First-principles data

Compound & Case & Theory & Remark & Result \\
\hline
an O vacancy with added N near the interface of amorphous Al2O3 on amorphous InGa3Zn2O8 & 0.3 Å into the amorphous InGa3Zn2O8 from interface 1 & HISS & one site in one model; includes a wider rearrangement of the stack; a lower structure may be missing; the passivant doesn't stay bonded at the defect; a nearby site is lower; a lower state of another sort isn't counted; an unsure charge correction; its depth differs with its charge; not checked against measurements & binding energy (positive if bound) relative to a free N atom (Fermi level at the VBM of amorphous InGa3Zn2O8) 7.02 eV \\
an O vacancy with added N near the interface of amorphous HfO2 on amorphous In3GaZn2O8 & 0.5 Å into the amorphous In3GaZn2O8 from interface 1 & HISS & one site in one model; a lower structure may be missing; the passivant doesn't stay bonded at the defect; includes a wider rearrangement of the stack; not checked against measurements & binding energy (positive if bound) relative to a free N atom (Fermi level at the VBM of amorphous In3GaZn2O8) 9.13 eV; binding energy (positive if bound) relative to a free N atom (Fermi level at mid-gap of amorphous In3GaZn2O8) 4.35 eV \\
O vacancy with added N near the amorphous HfO$_{2}$/amorphous InGa$_{3}$Zn$_{2}$O$_{8}$ interface & 0.2 Å into the amorphous HfO2 from interface 1 & r2SCAN & one site in one model; includes a wider rearrangement of the stack; a lower structure may be missing; not checked against measurements & binding energy (positive if bound) relative to a free N atom (Fermi level at the VBM of amorphous InGa3Zn2O8) 7.30 eV \\
O vacancy with added N near the amorphous ZrO$_{2}$/amorphous Al$_{2}$O$_{3}$ interface & 0.1 Å into the amorphous Al2O3 from interface 1 & HISS & one site in one model; includes a wider rearrangement of the stack; not checked against measurements & binding energy (positive if bound) relative to a free N atom (charge -1 before and after) 8.65 eV; binding energy (positive if bound) relative to a free N atom (Fermi level at the CBM of amorphous ZrO2) 8.62 eV \\
As vacancy with added N near the Al$_{2}$O$_{3}$/Ga-terminated GaAs(001) interface & 1.7 Å into the GaAs from interface 1, the upper cation-terminated (001) face of GaAs against Al2O3 & HSE06 & one site in one model; the defect moves or rebonds away from this site; includes a wider rearrangement of the stack; a lower state of another sort isn't counted; not checked against measurements & binding energy (positive if bound) relative to a free N atom (Fermi level at the VBM of GaAs) 4.93 eV; binding energy (positive if bound) relative to a free N atom (Fermi level at mid-gap of GaAs) 5.55 eV \\
V_O + N near the interface of amorphous Al$_{2}$O$_{3}$ on single-layer MoS$_{2}$ & 1.5 Å into the amorphous Al2O3 from interface 1 & HISS & one site in one model; not checked against measurements & binding energy (positive if bound) relative to a free N atom (charge 0 before and after) 5.82 eV \\
O vacancy with added N near the amorphous Al$_{2}$O$_{3}$/amorphous InGaZnO$_{4}$ interface & 2.0 Å into the amorphous Al2O3 from interface 2 & HISS & one site in one model; a lower structure may be missing; the passivant doesn't stay bonded at the defect; includes a wider rearrangement of the stack; an unsure charge correction; its depth differs with its charge; not checked against measurements & binding energy (positive if bound) relative to a free N atom (Fermi level at mid-gap of amorphous InGaZnO4) 1.73 eV \\
O vacancy with added N near the amorphous HfO$_{2}$/amorphous In$_{2}$O$_{3}$ interface & 2.0 Å into the amorphous HfO2 from interface 1 & r2SCAN & one site in one model; a lower state of another sort isn't counted; a lower structure may be missing; includes a wider rearrangement of the stack; not checked against measurements & binding energy (positive if bound) relative to a free N atom (charge +2 before and after) 2.78 eV \\
O vacancy with added N near the amorphous SiO$_{2}$/amorphous InGaZnO$_{4}$ interface & 6.3 Å into the amorphous InGaZnO4 from interface 2 & HSE06 & one site in one model; an unsure charge correction; a lower structure may be missing; includes a wider rearrangement of the stack; its depth differs with its charge; not checked against measurements & binding energy (positive if bound) relative to a free N atom (Fermi level at the VBM of amorphous InGaZnO4) 8.07 eV; binding energy (positive if bound) relative to a free N atom (Fermi level at mid-gap of amorphous InGaZnO4) 4.14 eV \\
N-decorated regular Si-Si bond near the Si$_{4}$O$_{5}$N$_{2}$/Si(001) interface & 0.1 Å into the amorphous Si4O5N2 from interface 2 & HSE06 & one site in one model; a lower state of another sort isn't counted; not checked against measurements & binding energy (positive if bound) relative to a free N atom (charge 0 before and after) 5.71 eV; binding energy (positive if bound) relative to a free N atom (Fermi level at mid-gap of Si) 5.71 eV \\
an O vacancy with added N near the interface of amorphous Al2O3 on bixbyite In2O3(001) & 4.7 Å into the bixbyite In2O3 from interface 1 & HISS & one site in one model; the passivant doesn't stay bonded at the defect; includes a wider rearrangement of the stack; not checked against measurements & binding energy (positive if bound) relative to a free N atom (Fermi level at the VBM of bixbyite In2O3) 5.65 eV \\